formula & space group & case & observed & functional & surface energy [J/m²] \\
\hline
yttrium copper scandium sulfide YCu2ScS4 & P2_1/m, #11 & (10-1) face & - & r²SCAN & 0.54 \\
HoPt & Pnma & (211) surface & - & r²SCAN & 1.34 \\
Be20PoS19 & I-4, #82 & (100) face & - & r²SCAN & 1.05 \\
Ba2Sr2BiNi8V7O32 & P1 & (1-10) surface & - & r2SCAN+U & 0.88 \\
KBaHfWO5N & Imm2, #44 & (001) face & - & r²SCAN & 0.84 \\
Pb2AlNbO6 & Fm-3m & (110) surface & - & r²SCAN & 0.90 \\
HgSc2SnS6 & I41/amd & (110) surface & - & r2SCAN+rVV10 & 0.55 \\
HfSnO4 & P21212 & (102) surface & - & r²SCAN & 1.60 \\
barium yttrium telluride Ba2Y3Te6 & C2/m, #12 & (001) face & - & r2SCAN+rVV10 & 0.62 \\
2H-gallium monoarsenide & - & (11-20) face & GaAs (zinc-blende, F-43m): surface energy = 0.86 J/m² ((110) face) & r²SCAN & 0.63 \\
BaAcSiO3N & P2_1/c, #14 & (010) face & - & r²SCAN & 1.08 \\
intermetallic Rh3Al & I4/mmm, #139 & (111) face & - & r²SCAN & 2.21 \\
lanthanum cobalt germanide LaCoGe3 & I4mm, #107 & (101) face, spin polarization neglected & - & r²SCAN & 1.21 \\
CoAl3 & P63/mmc & (0001) surface, no spin & - & r²SCAN & 1.71 \\
Ba4Zn5As4O3 & Pmna & (111) surface & - & r²SCAN & 0.74 \\
indium gallium selenide InGa3Se5 & C2, #5 & (112) face & - & r2SCAN+rVV10 & 0.42 \\